DFT results

| Compound | Symmetry | Case | Method | Remark | Result |
|---|---|---|---|---|---|
| HfF4(-111) | - | reaction HfCl2* + F* + HCl(g) → HfCl3* + HF(g) at a top Hf atom (originally bonded to 6 F), 1.78 nm² cell | rev-vdW-DF2//r2SCAN+rVV10 | not checked against measurements; a state may be metastable | ligand uptake energy (negative = exothermic) 0.51 eV |
| Ni at a Si site of the [001] Σ5 (310) symmetric tilt grain boundary in C1 (CaF2-type) CoSi2 | - | solute swapped for a Si atom 1.1 Å from the plane of the boundary, one per 0.89 nm² of boundary area | DFT-r2SCAN | not checked against measurements | solute binding energy relative to a substitutional site in bulk CoSi2, negative if bound -0.58 eV |
| elemental silicon (Si) | - | S–Au defect pair (S_Si–Au_Si), charge +1, spin 1, about C3v symmetry, nucleus: Au with 3 Si at 2.40 Å and 1 S at 2.71 Å, part of the defect and with the most spin | r2SCAN on HSE06 geometries | the ground state is unsure | integrated spin magnetization in the atom's Voronoi volume 0.359 electrons |
| hafnium diboride (HfB2) | P6/mmm | diffusion of interstitial Cr | RPBE on r2SCAN geometries | not checked against measurements | migration barrier within the (001) plane 1.79 eV; barrier to long-range 3D migration 1.90 eV; ΔE (true interstitial − most stable form, on a host atom's site) 0.91 eV; activation energy for migration as a true interstitial, with no stop on a host atom's site 0.89 eV |